DFT results

According to LDA, In3P2As (space group Pmm2) has a calculated occupied-unoccupied gap of 0.000 eV.